| compound | space group | system | functional | remark | result |
|---|---|---|---|---|---|
| Si | Fd-3m | As on Si's site at the Frank partial of vacancy type, Burgers vector 1/3⟨111⟩, line along ⟨110⟩, fault plane (111), core structure: 5/7 ring, with every atom fourfold, one defect per 15.4 Å of line | HSE06 on r2SCAN geometries | the same calculation in r2SCAN missed its lab check | defect–dislocation binding energy for q = +1, positive for attraction 0.36 eV |
| cubic carborundum (SiC) | F-43m | P on Si's site at the Si core of the Lomer edge dislocation, Burgers vector 1/2⟨110⟩, line along ⟨110⟩, glide plane (001), core structure: 5/7 ring, one defect per 12.3 Å of line | r2SCAN | this method missed its lab check in Si; the crystal between the cell's cores is strongly sheared | defect–dislocation interaction energy, attraction counted as positive, Fermi energy 0.34 eV above the valence band edge 0.84 eV; defect–dislocation interaction energy, attraction counted as positive, Fermi energy 1.66 eV above the valence band edge 0.84 eV |